First-principles data

- Cd2Hg4S3Te3 (space group P3m1, no. 156): Stillinger-Weber (force field) volume 29.0 Å3/atom
- AlB2N3 (space group P3m1): hybrid DFT (HSE06) calculated minimum direct band gap 6.278 eV
- Rh6GeSi (space group P4/mmm, no. 123): PET-OMat-S (machine-learned potential) volume 13.9 Å3/atom
- A15 Nb3Ga (space group Pm-3n): DFT (r2SCAN) DOS within ~0.2 eV of EF 1.434 states/eV per atom
- tetragonal CsPbI3, (001)-plane biaxial strain: -3%: PET-MAD-S 1.6 (machine-learned potential) elastic strain energy 9.615 meV/atom, average in-plane stress (tensile positive) -1.167 GPa
- SnSi2Ge3 (space group Imm2, no. 44), (001)-plane biaxial strain: +2.4%: DFT (PBEsol) elastic strain energy 9.691 meV/atom, average in-plane stress (tensile positive) 2.749 GPa
- FePS3 (space group C2/m, no. 12), (001)-plane biaxial strain: +1.2%: rev-vdW-DF2 (remark: not the ground state; doubtful: the gap is so narrow that the bands may be crossed or inverted) calculated VBM–CBM gap 0.13 eV
- α-Al2O3 (space group R-3c), at 2 GPa: HSE06@PBE calculated VBM–CBM gap 8.08 eV; vs experiment: Al2O3 (α, R-3c) at ambient pressure: band gap 8.7 eV (single crystal)